Computed values

Mg₃N₇Ti₄ (C2/m, No. 12) by DFT-r2SCAN => energy of formation -1.6 eV/atom
Nb₃O₆Ti (R-3, No. 148) by Meep, on r2SCAN with the gap of HSE06 => wire-grid extinction ratio at 365 nm 20.1 dB, wire-grid transmittance at 365 nm 70 %
C₁₀H₂F₃ (Amm2, No. 38) by DFT-r2SCAN => net moment 0.0 μB/atom
Co₂Ge₄Os (I4₁/a, No. 88), (123)-oriented surface, ISPIN = 1 by DFT-r2SCAN => work function 4.7 eV
CeMnO₃ (Pnma, No. 62) by DFT-r2SCAN => density 6.66 g/cm³, energy above competing phases 19 meV/atom, cohesive energy 6.12 eV/atom, states at Fermi level 0.77 per eV per atom
RbHf6(CN2)2F21 (Fmm2) by r2SCANh, of the electrons alone, at long wavelengths => birefringence 0.195, refractive index 1.471
AuLi₂Sn₂ (I4₁/amd, No. 141) by DFT-r2SCAN => width of the hyperbolic range of photon energy 0.00 eV, chroma C* 2, lightness L* 87, redness a* -2, yellowness b* -1, least plasma energy over polarisations 5.84 eV
Lu₂PSe (P6₃/mmc, No. 194) by r2SCAN+rVV10 => plasma frequency along a 4.91 eV, plasma frequency along b 4.91 eV, plasma frequency along c 1.43 eV, highest plasma frequency of any direction 4.91 eV